Formula, Space group, Case, Method, Remark, Result
Mg2PtGe2, C2/m, (001) surface, r²SCAN, -, surface energy 0.88 J/m2
Cs7RbPd4I24, Fmm2, -, HSEsol, -, net magnetic moment 0.00 μB/atom
X1-Sm2SiO5, -, -, r²SCAN, 4f levels left out, computed band gap 5.47 eV
Ta3Mo2Os, Cmmm, -, r²SCAN, -, formation energy -0.36 eV/atom
TiNiTeO6, P42nm, -, r2SCAN+U, -, formation energy -1.94 eV/atom
CuGa2AsTe2, I-4m2, -, r2SCAN+rVV10, -, elongation of the equilibrium shape 1; flatness of the equilibrium shape 1.253; share of the equilibrium shape on its main form of face 59 %; mean surface energy of the equilibrium shape 0.60 J/m²; formation energy of a 5 nm particle -0.217 eV per atom; sphericity of the equilibrium shape 0.92
NbInO3, C2/m, -, r²SCAN, -, mean electron effective mass 2.48 m_e
NbTi8AlCa10Si10O50, P-1, -, r²SCAN, -, bulk modulus 134 GPa
AlCuSeS(101), I212121, -, r2SCAN+rVV10, from the mean of two faces 0.4 eV apart, semilocal electron affinity 3.62 eV; semilocal ionisation energy 5.54 eV
Ni21W2B6, Fm-3m, -, r²SCAN, -, bulk modulus 269 GPa
Ir8Fe3(31-2), C2/m, -, r²SCAN, -, work function 5.25 eV
ordered Hf0.875Ti0.125O2, P1, -, r2SCAN+rVV10, -, shear modulus 112 GPa; Young's modulus 282 GPa